First-principles data

compound	case	method	remark	log10(equilibrium coverage) of the molecularly adsorbed species at 250 °C, as a fraction of sites and with reactions neglected
methylated a-SiO₂ representing SiOCH, with surface densities of 2.8 nm⁻² for Si-CH₃ and 1.4 nm⁻² for OH	bis(diethylamino)silane adsorbed, 1.45 nm² supercell, gas pressure 10 Pa	transition-state theory on rev-vdW-DF2//r²SCAN+rVV10	not checked against measurements; one patch of a glass that a learned potential made; the slab may have a lower form	-7.0
amorphous Si₃N₄ surface with 4.3 NH₂ nm⁻² and 4.3 NH nm⁻²	C6H6 adsorbed, 1.16 nm² supercell, gas pressure 10 Pa	transition-state theory on optB88-vdW//r²SCAN+rVV10	not checked against measurements; one patch of a glass that a learned potential made; the slab has a lower form	-5.8
bare Mo(110)	dichlorobis(cyclopentadienyl)hafnium adsorbed, 1.12 nm² cell, gas at 10 Pa	transition-state theory on optB88-vdW//r²SCAN+rVV10	not checked against measurements	0.0
clean copper (111) surface	1-octanethiol adsorbed, 1.48 nm² supercell, gas pressure 10 Pa	transition-state theory on optB88-vdW//r²SCAN+rVV10	not checked against measurements	-1.1